{"formula": "CuBe", "sg": "Pm-3m", "case": "in tension along [111], other stresses relaxed", "xc": "RPBE", "remark": "not checked against measurements; in r2SCAN an instability sets in before the peak", "engineering tensile strain at the peak stress [%]": 25}